DFT results

Ag2 Be1 I4(101) surface (space group I-42m, #121), d_slab = 16.7 Å / HSE06 hybrid DFT / mean nearest-neighbour (NN) spacing 2.525 Å / slab thickness d between the centres of the outermost atoms 15.45 Å / shortest interatomic distance 2.368 Å
La5 Pt1 Zn4(101) surface (space group P4/mmm, #123), d_slab = 14.5 Å / HSE06 hybrid DFT / workfunction 3.02 eV
K1 O2 Tl1 (space group R-3m, #166), S_O, 1 out of 26 / r2SCAN meta-GGA / lattice constant a 3.471 Å / unit cell dimension c 18.47 Å / doped-site bond distance d_avg, averaged over the 3 nearest neighbours 2.581 Å / volumetric strain based on volume per atom 2.202 %
Cd1 K2 O4 Pb1 (space group P2/m, #10), V_K^{×} (site 1 of 2), periodic cell with 32 atoms / MS-B86bl / total spin moment per cell 1 μB / maximum site-projected spin moment 0.140 μB
InGa3AlAs3Sb2 (space group Cm) / DFT (PBEsol) / enthalpy of formation -0.20 eV atom⁻¹
In4 Pd1 Y5 (space group P4/mmm, #123) / r²SCAN+D3(BJ) / density of states N(E) averaged over approximately EF ± 0.2 eV 0.512 states/eV per atom
Fr2ScInBr6 (space group Fm-3m), Pb substituting for In, 1 in 4 / DFT (PBEsol) (remark: doubtful) / substitution energy E_sub 1.08 eV
Cd2 S2 Te1 Zn1(11-20) surface (space group P3m1, #156), d_slab = 8.3 Å / DFT (PBEsol) / IP 5.45 eV